crystal & symmetry & system & functional & remark & result \\
\hline
B11 TiAg & P4/nmm & Au substituting for Ti, 1 in 16 & DFT (r2SCAN) & - & energy of substitution 0.27 eV \\
ZrAu & No. 123 & (110) surface, d$_{slab}$ = 10.7 Å & LDA+SOC & doubtful: it includes the strain energy of another functional's geometry & surface formation energy 1.68 J/m^2 \\